First-principles data

Sc2AsTe [R-3m] by r2SCAN+SOC → density of states within about 0.2 eV of the Fermi level 0.463 states/eV per atom, mean Fermi velocity 4.704 10⁵ m/s
AlAsSiO [P4/nmm] by HSE06 hybrid DFT → density of states within about 0.2 eV of the Fermi level 0.138 states/eV per atom
Y6C3Se2S [C2/m] by PET-MAD-S 1.6 (machine-learned potential) → volume 19.8 Å³ per atom
In2STe2 [Imm2] by PET-OMAD-S (machine-learned potential) (remark: without LO-TO splitting) → highest zone-center phonon frequency 317 cm⁻¹
YMnIr2Al [I-4m2] by BEEF-vdW (remark: not the ground state) → net magnetic moment 0.76 μB per atom
SrAu2Al3 [P6/mmm] by DFT (PBEsol) (remark: without LO-TO splitting) → highest zone-center phonon frequency 357 cm⁻¹
SnBiSe3 [R-3] by rVV10 → lowest optical phonon at the zone centre (negative if imaginary) 28.10 cm⁻¹
Mo4Si2CN [P-3m1] by HISS (remark: without LO-TO splitting) → highest zone-center phonon frequency 620 cm⁻¹